crystal & space group & case & theory & result \\
\hline
MgAg$_2$GeTe$_4$ & I$\bar{4}$, #82 & -2.4% biaxial strain in (001), no Poisson relaxation & PBEsol & elastic strain energy 11.67 meV per atom; average in-plane stress (tensile positive) -2.590 GPa \\
Ge$_{13}$Si & R3m, #160 & (10$\bar{1}$0)-plane biaxial strain: +1.5% & PBEsol & theoretical energy gap 0.00 eV \\